Simulation summary

## amorphous InGaZnO<sub>4</sub> with a low mass density of 5.53 g cm⁻³, O atom (bonded to 1 In, 1 Ga and 1 Zn at 1.81 to 2.07 Å), sample 2, generated by quenching, no defect introduced
HSE06 on r2SCAN geometries results
remark: such values missed their lab check; a learned potential made the glass
quadrupole coupling C_Q of ¹⁷O: 5.09 MHz